{"formula": "monoclinic LuInTa2O8", "sg": "P2", "xc": "SevenNet-l3i5 (machine-learned potential)", "polycrystalline transverse sound velocity [km s⁻¹]": 2.680, "Debye temperature derived from elastic moduli [K]": 384.1}
{"formula": "monoclinic Pt2Ni2Pd", "sg": "Cm", "xc": "EAM (force field)", "polycrystalline transverse sound velocity [km s⁻¹]": 1.918, "Debye temperature derived from elastic moduli [K]": 273.0}
{"formula": "orthorhombic Hf2Ti4SiGeO16", "sg": "I222", "xc": "MACE-MPA-0 (machine-learned potential)", "polycrystalline transverse sound velocity [km s⁻¹]": 3.313, "Debye temperature derived from elastic moduli [K]": 486.6}
{"formula": "cubic CsKBi2O6", "sg": "Fm-3m", "xc": "PBE+D3(BJ)", "polycrystalline transverse sound velocity [km s⁻¹]": 3.042, "Debye temperature derived from elastic moduli [K]": 390.5}
{"formula": "Zn6Te2SSe3", "sg": "C2", "xc": "PET-OMAD-S+D3(BJ) (machine-learned potential)", "polycrystalline transverse sound velocity [km s⁻¹]": 2.191, "Debye temperature derived from elastic moduli [K]": 257.7}
{"formula": "cubic SrCa3", "sg": "Pm-3m", "xc": "PBE", "polycrystalline transverse sound velocity [km s⁻¹]": 2.004, "Debye temperature derived from elastic moduli [K]": 186.8}
{"formula": "monoclinic Ta4As3P", "sg": "C2", "xc": "PET-OMAD-S (machine-learned potential)", "polycrystalline transverse sound velocity [km s⁻¹]": 2.789, "Debye temperature derived from elastic moduli [K]": 362.3}
{"formula": "tetragonal Pt2Co2Cu11Ni", "sg": "I4/mmm", "xc": "PET-OMat-S (machine-learned potential)", "polycrystalline transverse sound velocity [km s⁻¹]": 2.299, "Debye temperature derived from elastic moduli [K]": 334.2}
{"formula": "monoclinic Pb3Cd3Se2STe3", "sg": "Cm", "xc": "SevenNet-0 (machine-learned potential)", "polycrystalline transverse sound velocity [km s⁻¹]": 1.411, "Debye temperature derived from elastic moduli [K]": 154.6}
{"formula": "trigonal BaSr2Ti3O9", "sg": "P-3m1", "xc": "rigid-ion Morse (force field)", "polycrystalline transverse sound velocity [km s⁻¹]": 4.142, "Debye temperature derived from elastic moduli [K]": 593.7}
{"formula": "cubic Li4Al3GaC4", "sg": "P-43m", "xc": "PET-OMAD-S (machine-learned potential)", "polycrystalline transverse sound velocity [km s⁻¹]": 6.253, "Debye temperature derived from elastic moduli [K]": 953.0}
{"formula": "monoclinic SnPbSi3Ge5", "sg": "Cm", "xc": "PET-OMat-S (machine-learned potential)", "polycrystalline transverse sound velocity [km s⁻¹]": 2.615, "Debye temperature derived from elastic moduli [K]": 293.9}
{"formula": "In2Al2Se3S3", "sg": "C2", "xc": "PET-MAD-S 1.6 (machine-learned potential)", "polycrystalline transverse sound velocity [km s⁻¹]": 2.517, "Debye temperature derived from elastic moduli [K]": 302.9}
{"formula": "monoclinic Li4ZrTiO6", "sg": "C2", "xc": "PBEsol", "polycrystalline transverse sound velocity [km s⁻¹]": 4.449, "Debye temperature derived from elastic moduli [K]": 699.8}
{"formula": "monoclinic Sc2GaAl3N6", "sg": "Cm", "xc": "PET-MAD-S 1.6 (machine-learned potential)", "polycrystalline transverse sound velocity [km s⁻¹]": 4.620, "Debye temperature derived from elastic moduli [K]": 673.1}
{"formula": "triclinic SnGeSi2O8", "sg": "P1", "xc": "SevenNet-l3i5 (machine-learned potential)", "polycrystalline transverse sound velocity [km s⁻¹]": 2.391, "Debye temperature derived from elastic moduli [K]": 296.9}